First-principles data

At the GGA-PBEsol level, KCd2InTe2Se2 (space group Fmm2) shows a transverse speed of sound in a polycrystal of 1.313 km/s and an elastic Debye temperature of 136.9 K.
At the HSE level, monoclinic CdLi₂I₄ (space group C2/m, monoclinic) shows an energy of formation of -1.1 eV/atom.
According to MACE-MPA-0 (machine-learned potential), orthorhombic Y₄SbS₃ (space group Cmmm, orthorhombic) has a bulk modulus of 78 GPa.
At the r²SCAN level, cubic LaMg₂Ca (space group Fm3̄m, cubic) shows an electron-phonon coupling constant λ of 0.534 and an electrons' mean free path at 300 K of 3.753 nm.